DFT results

Calculations on B on Mg's site next to B on Mg's site in MgO (Fm-3m) (charge -1, spin 1/2, about C2v symmetry, nucleus: Mg with 6 O at 2.05 to 2.20 Å, 2.7 Å from the atom with the most spin, mean of 4 alike) with PBEsol on HSE06 geometries yield a C_Q(²⁵Mg) of 4.32 MHz and a N↑ − N↓ in the atom's Voronoi cell of 0.004 electrons.